Computed values

We ran harmonic transition-state theory on r2SCAN+rVV10//rev-vdW-DF2 on Al(CH3)2F(a) → Al(CH3)F(a) + CH3(a) on the tungsten (110) surface (remark: the same calculation in rev-vdW-DF2 missed its lab check on barriers; no saddle, as the path falls straight to the products) and found that its log10(k_rev/s⁻¹) at 300 °C, per site at unit coverages is 8.3 and its log10 of the reactive sticking probability at 300 °C is 0.0.